First-principles data

According to DFT-HSE06, the (0 0 1) facet of K2MoO3S in C2/m, monoclinic (top layer S, then O, from the bulk band edges) has an electron affinity of 2.94 eV.
According to DFT-r2SCAN, the (110) surface of Co7Ni in Fm-3m (ending in 4 Co over Co3Ni) has a workfunction of 4.45 eV.
At the DFT-HSE06 level, a vacancy of Hf next to a vacancy of O in HfO2 in Pca21 (remark: v_Hf–v_O(-4) may not be converged; v_Hf–v_O(-6) may not be converged) shows a (4−/6−) CTL above the VBM of 5.77 eV and a (4−/6−) CTL below the CBM of 0.32 eV.
At the r2SCAN with HSE06 band edges level, a N-on-O substitution (N_O) in K6Si2O7 in P2_1/c, monoclinic (site 2a at 0 0 0, in the growth that favours it most) shows a formation energy (charge +1, Fermi level at VBM) of 0.63 eV, a formation energy (charge 0, Fermi level at VBM) of 1.53 eV and a formation energy (charge -1, Fermi level at VBM) of 4.04 eV.
According to r2SCAN+rVV10, CuTeSe in Pnma, orthorhombic has a heat of formation of -0.09 eV/atom.
According to DFT-HSE06, B on Si's site next to interstitial F in alpha-quartz SiO2 in P3221 (remark: B_Si–F_i(0) can rearrange into a lower defect; B_Si–F_i can rearrange into a lower defect; shallow levels aren't counted) has a highest stable charge state of 0 e.
According to DFT-r2SCAN, the (0 0 1) facet of Co5Al4Ge in P4/mmm, tetragonal (top layer half a layer of Ge, then Co) has an outward displacement of the outermost Ge atoms relative to the slab centre of -0.21 Å.
At the r2SCAN+rVV10 with HSE06 band edges level, In on the Mg site (In_Mg) in CuMgInTe3 in Cm, monoclinic shows a (+/0) CTL above the VBM of 1.40 eV and a (+/0) CTL below the CBM of 0.02 eV.
At the r2SCAN+U level, a configurationally random alloy of Mo0.25Rh0.75O2 in P4_2/mnm, tetragonal shows an average sphere-integrated spin moment magnitude per Rh atom of 0.24 Bohr magnetons, an average sphere-integrated spin moment magnitude per Mo atom of 0.61 Bohr magnetons and an average sphere-integrated spin moment magnitude per O atom of 0.08 Bohr magnetons.
According to DFT-r2SCAN, the (0001) facet of CaCu2S2 in P-3m1, trigonal (top layer Cu, then S, from the bulk band edges) has an electron affinity of 3.07 eV.
According to DFT-r2SCAN, the (1 0 0) facet of NbRuB in Pmma, orthorhombic (top layer half a layer of Ru, then B and, on the other side, top layer half a layer of Ru, then NbRuB) has an averaged surface energy E_surf of 3.12 J/m² and an average isotropic surface stress (positive = tensile) of 2.3 N/m.
At the DFT-HSE06 level, Cl migration by the vacancy mechanism in SnO in P4/nmm (tetragonal, on O's site, paired with a vacancy of O, charge +3) (remark: The lowest form's or the saddle's largest moves, in the smaller cell and then in HSE06, add up to over 0.8 Å, so HSE06's value is less sure) shows a barrier to migration along the (0 0 1) plane of 0.89 eV.
According to DFT-HSE06, a vanadium-on-Pt substitution in α-PtO2 in P6_3mc, hexagonal has a (+/0) CTL above the VBM of 0.19 eV, a (+/0) CTL below the CBM of 2.85 eV, a (0/−) CTL above the VBM of 1.64 eV and a (0/−) CTL below the CBM of 1.41 eV.
According to r2SCAN with HSE06 band edges, a N-on-O substitution (N_O) in Hg6Si2O7 in C2/m, monoclinic (site 4i at 0.19 0 0.88) has a number of unpaired spins in charge state 0 of 1 and a number of unpaired spins in charge state -1 of 0.00.
According to r2SCAN+rVV10 with HSE06 band edges, interstitial H in Ba(AsF6)2 in P1 (in the growth that favours it most) (remark: further charges may be stable) has a formation energy (charge +1, Fermi level at VBM) of -3.41 eV, a formation energy (charge 0, Fermi level at VBM) of 1.76 eV and a formation energy (charge -1, Fermi level at VBM) of 6.76 eV.
According to DD-RSH-CAM, Pd on the Zn site (Pd_Zn) in ZnPdF6 in R-3, rhombohedral (remark: further charges may be stable) has a (2+/+) CTL above the VBM of 1.85 eV, a (2+/+) CTL below the CBM of 4.87 eV, a (+/0) CTL above the VBM of 3.26 eV, a (+/0) CTL below the CBM of 3.46 eV, a (0/−) CTL above the VBM of 5.91 eV and a (0/−) CTL below the CBM of 0.81 eV.
At the r2SCAN with HSE06 band edges level, Zn on the Cu site (Zn_Cu) in Cu2ZnIn2S5 in Cm, monoclinic (site 2a at 0 0 0) shows a (+/0) CTL above the VBM of 1.14 eV and a (+/0) CTL below the CBM of 0.02 eV.
At the DFT-HSE06 level, the (0 1 0) facet of Ba3P3N7 in P2/c, monoclinic (top layer 2 Ba, then N, from the bulk band edges) shows an electron affinity of -1.42 eV.
At the DFT-r2SCAN level, a small hole polaron in LuBiO3 in C2/c, monoclinic shows a polaron stabilization energy of 0.51 eV, an energy level above the valence band maximum of 1.33 eV and a lattice distortion energy of 0.82 eV.
According to r2SCAN with HSE06 band edges, Mg on Y's site in YInO3 in P63cm (site 2a at 0 0 0) has a number of unpaired spins in charge state +2 of 1, a number of unpaired spins in charge state +1 of 0.00, a number of unpaired spins in charge state 0 of 1 and a number of unpaired spins in charge state -1 of 0.00.
At the r2SCAN with HSE06 band edges level, interstitial H in Ca4NiO6 in R-3c shows a (+/0) CTL above the VBM of 1.76 eV and a (+/0) CTL below the CBM of 1.28 eV.
At the DFT-r2SCAN level, the (10-11) facet of GaRhF6 in R-3, rhombohedral (top layer half a layer of Ga, then F) shows a surface energy σ of 1.23 J/m².
At the r2SCAN with HSE06 band edges level, Ge on the Be site (Ge_Be) in chalcopyrite BeGeN2 (in equilibrium with the phases into which the crystal would decompose) (remark: further charges may be stable) shows a formation energy with the Fermi level at midgap of 2.29 eV.
At the r2SCAN+U level, the (0 1 0) facet of Sr2FeTaO6 in P2_1/c, monoclinic (top layer half a layer of O, then half a layer of O and Sr2FeTaO2, from the bulk band edges) shows an electron affinity of 4.05 eV.
At the DFT-HSE06 level, a vacancy on the Ca sublattice (V_Ca) in orthorhombic CaZrO3 (remark: further charges may be stable) shows a (4+/3+) CTL above the VBM of 0.27 eV, a (4+/3+) CTL below the CBM of 5.39 eV, a (3+/2+) CTL above the VBM of 0.66 eV, a (3+/2+) CTL below the CBM of 5.00 eV, a (2+/2−) CTL above the VBM of 1.30 eV and a (2+/2−) CTL below the CBM of 4.36 eV.
According to DFT-HSE06, the (010) surface of MgCdTe2 in Pmn21 (ending in MgTe over MgTe, from the bulk band edges) has an E_vac − E_VBM of 6.07 eV.
According to DFT-r2SCAN, the (3 1 -2) facet of Mg4ZnO5 in C2/m, monoclinic (top layer Mg4ZnO5, then Mg4ZnO5) has an outward displacement of the outermost O atoms relative to the slab centre of 0.02 Å, an outward displacement of the outermost Mg atoms relative to the slab centre of -0.03 Å and an outward displacement of the outermost Zn atoms relative to the slab centre of -0.02 Å.
According to DFT-r2SCAN, the (100) surface of orthorhombic BaF2 in Pnma (ending in F over F and 2 Ba) has a surface energy σ of 0.50 J/m². As measured, BaF2 (phase not stated) has a surface energy of 0.28 J/m² (78 K).
At the r2SCAN+U+rVV10 level, the (-111) surface of In2CrTiF8 in P-1 (ending in F over F and F) shows an occupied surface-state energy relative to the VBM of 0.30 eV, an unoccupied surface-state depth (Ec − Ess) of 0.67 eV and a scalar surface stress ½ Tr f (positive if tensile) of 0.2 N/m.
According to DFT-r2SCAN, the (0 0 1) facet of Y2ScIrGa3Ge2 in Amm2, orthorhombic (top layer 2 Ge, then Sc and, on the other side, top layer Ir, then 2 Ga) has an averaged surface energy E_surf of 1.24 J/m² and an average isotropic surface stress (positive = tensile) of 1.8 N/m.
According to PBE0, Ga on Al's site next to interstitial O in alpha-Al2O3 in R-3c has a binding energy (> 0 is attractive) for Ga_Al^0 + O_i^+ -> (Ga_Al-O_i)^+ of 0.15 eV, a binding energy (> 0 is attractive) for Ga_Al^0 + O_i^0 -> (Ga_Al-O_i)^0 of 0.03 eV and a binding energy (> 0 is attractive) for Ga_Al^0 + O_i^2- -> (Ga_Al-O_i)^2- of 0.22 eV.
According to r2SCAN+rVV10 with HSE06 band edges, C on P's site in CdSnAsP in I212121 has a (0/−) CTL above the VBM of 0.03 eV and a (0/−) CTL below the CBM of 0.72 eV.